Fe<sub>3</sub>Ga<sub>2</sub>Ge (space group P6/mmm, #191); r2SCAN; ΔH<sub>f</sub>: -0.10 eV/atom